First-principles data

Formula & Space group & System & Functional & Remark & Net spin moment of the cell [μB] & Largest spin moment on one atom [μB] \\
\hline
In7GaP7Sb & Cm & neutral In vacancy (site 5 of 7), 32-atom cell & AM05 & doubtful: the moment doesn't fit the electron count, so bands are partly filled on this k-mesh & 1.556 & 0.202 \\